LDA gives NaZnHCl2 (space group Pmmm) a computed band gap of 2.11 eV.